Calculated properties

We ran CCSD(T)//ωB97X-D3(BJ) on the gas-phase dissociative electron attachment e⁻ + MgCl(NHtBu) → MgCl⁻ + NHtBu (remark: not checked against measurements) and found that its thermochemical threshold Eth(0 K) is 1.81 eV.
We ran CCSD(T)//ωB97X-D3(BJ) on the gas-phase dissociative ionization e⁻ + BCl2(NEt2) → BCl2 + NEt2⁺ (rearranged) + 2 e⁻ (remark: not checked against measurements) and found that its thermochemical threshold Eth(0 K) is 10.53 eV.
When the gas-phase ion-pair formation e⁻ + AsMe2(SiMe3) → AsMe2⁻ + SiMe3⁺ + e⁻ is calculated with r2SCAN-D4//ωB97X-D3(BJ) (remark: not checked against measurements), the thermochemical threshold Eth(0 K) is 8.37 eV.
When the gas-phase dissociative electron attachment e⁻ + V(O)Et3 → V(O)Et2 + C2H5⁻ is calculated with PBE0-D3(BJ)//ωB97X-D3(BJ) (remark: not checked against measurements), the thermochemical threshold Eth(0 K) is 2.32 eV.
When the gas-phase dissociative electron attachment e⁻ + Co(vtms)(CO)(NO) → Co(CO)(NO)⁻ + SiMe3(vinyl) (vtms: vinyltrimethylsilane) is calculated with r2SCAN-D4//ωB97X-D3(BJ) (remark: not checked against measurements), the thermochemical threshold Eth(0 K) is 0.43 eV.
We ran B2GP-PLYP-D3(BJ)//ωB97X-D3(BJ) on the gas-phase ion-pair formation e⁻ + As(NH2)(NHtBu)2 → As(NHtBu)2⁺ + NH2⁻ + e⁻ (remark: not checked against measurements) and found that its thermochemical threshold Eth(0 K) is 7.72 eV.
We ran r2SCAN-D4//ωB97X-D3(BJ) on the gas-phase dissociative electron attachment e⁻ + CrO2H(NMe2) → Cr(O)H(NMe2) + O⁻ (remark: not checked against measurements; the double hybrid and the other functionals disagree) and found that its thermochemical threshold Eth(0 K) is 4.36 eV.
When the gas-phase dissociative ionization e⁻ + WClBr4 → WClBr3⁺ + Br + 2 e⁻ is calculated with CCSD(T)//ωB97X-D3(BJ) (remark: not checked against measurements; some of this molecule's thresholds have a large triples correction), the thermochemical threshold Eth(0 K) is 9.90 eV.
When the gas-phase dissociative ionization e⁻ + Fe(dmbd)(CO)3 → Fe(dmbd)(CO)2⁺ + CO + 2 e⁻ (dmbd: 2,3-dimethylbutadiene) is calculated with ωB97M-V//ωB97X-D3(BJ) (remark: not checked against measurements; far from the other functionals; the double hybrid and the other functionals disagree; a ground state's spin is unsure), the thermochemical threshold Eth(0 K) is 8.05 eV.
When the gas-phase dissociative ionization e⁻ + CrO2(NMe2)2 → CrO2(NMe2)⁺ + NMe2 + 2 e⁻ is calculated with r2SCAN-D4//ωB97X-D3(BJ) (remark: not checked against measurements; the double hybrid and the other functionals disagree), the thermochemical threshold Eth(0 K) is 11.15 eV.
We ran B2GP-PLYP-D3(BJ)//ωB97X-D3(BJ) on the SeH(hmds) + e⁻ → SeH⁻ + hmds DEA channel in the gas phase (hmds: bis(trimethylsilyl)amido) (remark: not checked against measurements) and found that its thermochemical threshold Eth(0 K) is 0.55 eV.
When the gas-phase DEA channel Ru(PF3)5 + e⁻ → Ru(PF3)4 + PF3⁻ is calculated with B2GP-PLYP-D3(BJ)//ωB97X-D3(BJ) (remark: not checked against measurements), the thermochemical threshold Eth(0 K) is 2.39 eV.
When the gas-phase ion-pair formation e⁻ + Mg(NEt2)(OH) → Mg(NEt2)⁺ (rearranged) + OH⁻ + e⁻ is calculated with CCSD(T)//ωB97X-D3(BJ) (remark: not checked against measurements), the thermochemical threshold Eth(0 K) is 9.57 eV.
When the Cl⁻ + MoO2Cl·THF channel in gas-phase DEA to the adduct MoO2Cl2·THF (thf: tetrahydrofuran) is calculated with B2GP-PLYP-D3(BJ)//ωB97X-D3(BJ) (remark: not checked against measurements), the thermochemical threshold Eth(0 K) is 0.11 eV.
We ran B2GP-PLYP-D3(BJ)//ωB97X-D3(BJ) on the gas-phase ion-pair formation e⁻ + YCp2Br → YCp2⁺ + Br⁻ + e⁻ (remark: not checked against measurements) and found that its thermochemical threshold Eth(0 K) is 6.48 eV.
When the gas-phase dissociative electron attachment e⁻ + Ti(CH2tBu)Cl3 → Ti(CH2tBu)Cl2⁻ (rearranged) + Cl is calculated with ωB97M-V//ωB97X-D3(BJ) (remark: not checked against measurements), the thermochemical threshold Eth(0 K) is 2.38 eV.
When the gas-phase ion-pair formation e⁻ + MgCp(vinyl) → MgCp⁺ + C2H3⁻ + e⁻ is calculated with r2SCAN-D4//ωB97X-D3(BJ) (remark: not checked against measurements), the thermochemical threshold Eth(0 K) is 8.96 eV.
When the gas-phase dissociative ionization e⁻ + Pt(CO)3(SMe2) → Pt(CO)2(SMe2) + CO⁺ + 2 e⁻ is calculated with PBE0-D3(BJ)//ωB97X-D3(BJ) (remark: not checked against measurements), the thermochemical threshold Eth(0 K) is 14.79 eV.
When the gas-phase dissociative ionization e⁻ + ZrCp(NMe2)3 → ZrCp(NMe2)2 + NMe2⁺ (rearranged) + 2 e⁻ is calculated with B2GP-PLYP-D3(BJ)//ωB97X-D3(BJ) (remark: not checked against measurements), the thermochemical threshold Eth(0 K) is 9.41 eV.
We ran PBE0-D3(BJ)//ωB97X-D3(BJ) on the gas-phase dissociative electron attachment e⁻ + PMe2(OiPr) → PMe2 + OiPr⁻ (remark: not checked against measurements) and found that its thermochemical threshold Eth(0 K) is 1.83 eV.
When the gas-phase dissociative ionization e⁻ + GaMe2(hmds) → GaMe(hmds)⁺ + CH3 + 2 e⁻ (hmds: bis(trimethylsilyl)amido) is calculated with ωB97M-V//ωB97X-D3(BJ) (remark: not checked against measurements), the thermochemical threshold Eth(0 K) is 8.69 eV.
We ran ωB97M-V//ωB97X-D3(BJ) on the gas-phase dissociative electron attachment e⁻ + CoCp(NCMe) → CoCp⁻ + MeCN (NCMe: acetonitrile) (remark: not checked against measurements; a ground state's spin is unsure; a structure keeps a stray imaginary mode) and found that its thermochemical threshold Eth(0 K) is 0.71 eV.
We ran B2GP-PLYP-D3(BJ)//ωB97X-D3(BJ) on the gas-phase ion-pair formation e⁻ + BMe3(SMe2) → BMe2(SMe2)⁺ + CH3⁻ + e⁻ (remark: not checked against measurements) and found that its thermochemical threshold Eth(0 K) is 8.59 eV.
When the gas-phase ion-pair formation e⁻ + SbMe2(OiPr) → SbMe(OiPr)⁺ + CH3⁻ + e⁻ is calculated with B2GP-PLYP-D3(BJ)//ωB97X-D3(BJ) (remark: not checked against measurements), the thermochemical threshold Eth(0 K) is 9.46 eV.